Computed values

At the ωB97M-V//ωB97X-D3(BJ) level, W(CO)2(NO)⁻(g) → W(CO)2(g) + NO⁻(g) (remark: not checked against measurements; unsure, as CCSD(T) disagrees; a ground state's spin is unsure; spin-contaminated) shows a dissociation energy at 0 K of 4.68 eV.
According to ωB97M-V//ωB97X-D3(BJ), gaseous AsH2(SiMe3) (name: (trimethylsilyl)arsine) has a As 4p share of the orbital emptied by vertical ionization of 68 %, a Si 3p share of the orbital emptied by vertical ionization of 11 %, a C 2p share of the orbital emptied by vertical ionization of 8 %, a As 4s share of the orbital emptied by vertical ionization of 6 %, a H 1s share of the orbital emptied by vertical ionization of 4 % and a root-mean-square radius of the orbital emptied by vertical ionization of 1.9 Å.
At the HSE06 on r2SCAN+rVV10 geometries level, La,Gd-codoped m-HfO2 (P21/c), 3.12% La and 3.12% Gd per cation site, compensating V_O on 1.56% of O sites (zero stress, one Hf30LaGdO63 special quasirandom structure (SQS)) (remark: not checked against measurements) shows an energy relative to the polar Pca21 phase of -49.0 meV per formula unit.
According to PBEsol ΔSCF on HSE06 geometries, an O atom (bonded to 1 Ga at 1.89 Å, 1 Zn at 1.93 Å and 1 W at 1.97 Å; bonded to the added W; 1.9 Å into the amorphous InGa3Zn2O8 from the interface) at W on Ga's site with added H (charge +3; spin moment 1 μB; 2.7 Å into the amorphous InGa3Zn2O8 from the interface) in a stack of Al2O3 on InGa3Zn2O8 (both amorphous) (remark: atoms' shifts narrowly missed their lab check; one small model of the interface; includes a wider rearrangement of the stack; a lower structure may be missing) has an initial-state part of the O 1s shift (relative to the same atom without the defect) of 1.10 eV and a final-state (screening) part of the O 1s shift (relative to the same atom without the defect) of -0.35 eV.
According to B2GP-PLYP-D3(BJ)//ωB97X-D3(BJ), the TaCl2(NH2)⁺ + Cl + 2e⁻ channel in electron ionization of gaseous TaCl3(NH2) (remark: not checked against measurements) has a thermochemical threshold energy at 0 K of 11.34 eV.
At the r2SCAN with HSE06 band edges level, a Ti interstitial in baddeleyite-type HfO2 (at the chemical-potential limit giving the lowest formation energy, Δμ(Ti) = -0.21 eV (elemental reference)) (remark: a lower state may be missing; an unsure finite-size correction; not checked against measurements) shows a formation energy with Fermi level at valence band top (charge +4) of -10.25 eV, a formation energy with Fermi level at valence band top (charge +3) of -7.96 eV and a formation energy with Fermi level in mid gap of 0.56 eV.
At the LAK on r2SCAN geometries level, a hydroxyl's H at interstitial H (charge -1; with two electrons trapped on metals) in a-InGaZnO4 cooled at a rate of 3 × 10¹² K/s (remark: such values missed their lab check, which had only other elements; a learned potential made the glass; some sites may ionize in a larger cell; some sites aren't minima in HSE06; most sites include a lasting rearrangement of the glass; most sites are probably less stable than at charge +1) shows a size of the quadrupole coupling C_Q of ²H (mean over the 4 sites where its O is bonded to 1 In and 1 Ga) of 0.270 MHz, a size of the quadrupole coupling C_Q of ²H (mean over the 3 sites where its O is bonded to 1 In and 1 Zn) of 0.272 MHz and a size of the quadrupole coupling C_Q of ²H (mean over the 3 sites where its O is bonded to 1 In and 2 Zn) of 0.209 MHz.
At the ωB97M-V//ωB97X-D3(BJ) level, the gas-phase dissociation GeCl3(OtBu)⁻ → GeCl3 + OtBu⁻ (remark: not checked against measurements) shows a dissociation energy at 0 K of 3.48 eV.
According to scalar-relativistic ωB97M-V, a pair of neutral He and I atoms in vacuum (pair energy minus the sum of the isolated-atom energies, lowest state found) (remark: not checked against measurements) has an interaction energy (0.1 Å apart) of 7090.5 eV, an interaction energy (0.125 Å apart) of 4905.8 eV, an interaction energy (0.15 Å apart) of 3590.0 eV, an interaction energy (0.2 Å apart) of 2148.9 eV, an interaction energy (0.25 Å apart) of 1384.0 eV and an interaction energy (0.3 Å apart) of 925.7 eV.
According to DFT-LDA, polar orthorhombic Hf0.5Zr0.5O2 (space group 29) with cation-site Ca at 3.12% and compensating O vacancies on 1.56% of the O sublattice (single-domain (111) epitaxial film at 0% in-plane biaxial strain, single Zr16Hf15CaO63 SQS, 1 ∥ long axis, 3 ∥ polarization defined relative to the fluorite phase) (remark: not checked against measurements) has an elastic constant C44 of 86 GPa, an elastic constant C55 of 88 GPa and an elastic constant C66 of 123 GPa.
According to a mean-field microkinetic model on RPBE//rev-vdW-DF2 (worse than guessing on published processes), thermal ALD of NiSi2 on Si-terminated NiSi2(111) from NiCp2, then SiH3N(CH3)2 (doses: 10 Pa for 2 s then 100 Pa for 10 s, with 5 s purges) (remark: this model missed its lab check; growth from the precursor alone may be false; the model has no sink for the precursor's carbon, so any that stays limits growth; no growth of NiSi2; that may be false, as this functional puts deposition too far uphill) has a net Ni growth per cycle (400 °C) of 0.00 atoms/nm² and a net Si growth per cycle (400 °C) of 0.00 atoms/nm².
At the ωB97X-D3(BJ) level, the product complex of the gas-phase ligand exchange Pt(acac)2 + AlCl3 → Pt(acac)Cl + Al(acac)Cl2 (singlet; acac: acetylacetonate) shows a Al-O distance (bond that the reaction forms) of 1.83 Å and a Al-O Mayer bond order (bond that the reaction forms) of 1.49.